{"compound": "dissociation of adsorbed BH2OC(CH3)(CHC(CH3)(O)) into acac* and BH2* on Ru(0001)", "system": "acac: acetylacetonate", "method": "rev-vdW-DF2", "stretched B-O bond length in the TS geometry (bond breaking) [angstrom]": 1.99, "magnitude of the imaginary vibrational wavenumber at the saddle point, slab kept rigid [cm⁻¹]": 184, "net Bader charge of the adsorbate at the transition state [e]": -1.03, "ZPVE correction to the forward barrier height [eV]": -0.06}